DFT results

[a search for surface states (r2SCAN)] AlGaAs2 (Pna2_1) (remark: may differ on a face or cut of like energy): computed extent of unoccupied surface states into the band gap = 0.16 eV, computed intrusion of filled surface bands into the bulk gap = 0.00 eV, computed total extent of surface states into the band gap = 0.16 eV
[a search for surface states (r2SCAN)] AlIn2P3 (Cmc2_1) (remark: may differ on a face or cut of like energy): computed extent of unoccupied surface states into the band gap = 0.00 eV, computed intrusion of filled surface bands into the bulk gap = 0.00 eV, computed total extent of surface states into the band gap = 0.00 eV